DFT results

1. rubidium potassium copper phosphide (Rb2KCu3P2) (space group R-3m, no. 166): r2SCAN+rVV10 ρ 3.91 g/cm3, decomposition energy (negative if stable) 33 meV per atom, cohesive energy 3.12 eV atom⁻¹
2. niobium aluminum carbide (Nb3AlC2) (space group P63/mmc, no. 194): r2SCAN ρ 6.79 g/cm3, decomposition energy (negative if stable) 0 meV per atom, cohesive energy 6.99 eV atom⁻¹, DOS at EF 0.24 per eV per atom
3. magnesium hafnium boride (MgHf3B8) (space group P6/mmm, no. 191): r2SCAN ρ 9.07 g/cm3, decomposition energy (negative if stable) 12 meV per atom, cohesive energy 6.70 eV atom⁻¹, DOS at EF 0.09 per eV per atom
4. cesium bismuth antimonide (Cs2Bi3Sb) (space group R-3m, no. 166): r2SCAN ρ 7.44 g/cm3, decomposition energy (negative if stable) 4 meV per atom, cohesive energy 2.18 eV atom⁻¹, DOS at EF 0.372 per eV per atom
5. silver indium sulfide (AgInS2) (space group P-4m2, no. 115): r2SCAN+rVV10 ρ 4.92 g/cm3, decomposition energy (negative if stable) 10 meV per atom, cohesive energy 3.54 eV atom⁻¹ [lab value: AgInS2 (chalcopyrite, I-42d): density = 5 g/cm³ (X-ray)]
6. molybdenum nitride (Mo2N) (space group Pnnm, no. 58), non-spin-polarized: r2SCAN ρ 9.36 g/cm3, DOS at EF 0.608 per eV per atom [lab value: Mo2N (fcc, Fm-3m): density = 9.46 g/cm³]
7. cesium tantalum ruthenium telluride (CsTa2RuTe3) (space group P21/m, no. 11): vdW-DF3-opt2 ρ 7.93 g/cm3, decomposition energy (negative if stable) 8 meV per atom, DOS at EF 0.30 per eV per atom
8. cesium nickel gallium oxide (Cs2NiGaO4) (space group I-4, no. 82): r2SCAN+U ρ 5.36 g/cm3, decomposition energy (negative if stable) 77 meV per atom